Computed values

Compound, Symmetry, Case, Method, Result, experiment
GeSi3, P-6m2, -, PBEsol, Debye characteristic temperature from elastic data 517.8 K, -
LiTaN2, R-3m, -, r2SCAN, CBM effective mass 0.53 m0, -
ZrCoGe, P4/nmm, -, PBEsol, lowest optical phonon frequency at Γ (imaginary shown as negative) 120.1 cm^-1, -
TiV5C4N2, C2, -, r2SCAN, "average DOS within approximately ±0.4 eV of the Fermi level 0.561 states/eV per atom; maximum zone-centre phonon frequency ω_max of the modelled cell 728.0 cm^-1; energy of mixing ΔE_mix (reference states: Ti3C2N and V3C2N, both in space group Immm) 3.462 meV per atom", -
Rb3AuI2, I4/mmm, -, HSE06, theoretical min. direct gap 3.530 eV, -
Na2ThBr3Cl3, P31m, -, r2SCAN+D3(BJ)-ATM, theoretical band gap E_g 4.7 eV, -
MgCd4O5, I-4, -1.5% uniaxial strain along [001], r2SCAN, energy relative to the unstrained structure 0.292 meV per atom; stress along the uniaxial loading direction (positive for tension) -0.389 GPa, -
PdTe2, Pa-3, -, SCAN, theoretical band gap E_g 0.0 eV, "PdTe2 (C6, P-3m1): band gap 0 eV (a metal, no gap)"